Calculations on atomic Br adsorbed on Si-terminated Mo3Si(110) precovered with 7.4 Br per nm² (1.35 nm² cell) with rev-vdW-DF2 yield a shortest interfacial Br–Si bond, adsorbate Br to surface Si of 2.31 Å.